Compound, Space group, System, Functional, Remark, Net spin moment of the cell [μB], Largest spin moment on one atom [μB]
HfS4Zr, C2/c, "neutral V_Zr, 36-atom cell", r2SCAN+D3(BJ), "doubtful: the moment doesn't fit the electron count, so bands are partly filled on this k-mesh", 1.016, 0.317
InGa5P6, P-4m2, "neutral In-on-P antisite (site 1 of 3), 24-atom cell", DFT (PBEsol), doubtful, 0.329, 0.060
Se4TeV, C2/m, "Sb_Te, 1 in 6", HSE06+D3(BJ), -, 7.009, 1.742
Li2Sb, P-62c, "Ga substituting for Sb (11-fold site), 1 in 12", DFT (LDA), "doubtful: the moment doesn't fit the electron count, so bands are partly filled on this k-mesh", 0.744, 0.243
tetragonal O3W, P4/ncc, "Lu_W, 1 in 8", WC, -, 3, 1.113
BrCoTe, Cm, "I_Te, 1 in 12", r2SCAN+rVV10, -, 5, 2.240
Sr2RuFeO6, C2/m, "neutral Sr vacancy, 40-atom cell", DFT (r2SCAN), -, 29.95, 3.907
Bi4Si3O12, I-43d, "Cd substituting for Bi, 1 in 8", DFT (r2SCAN), -, 1, 0.067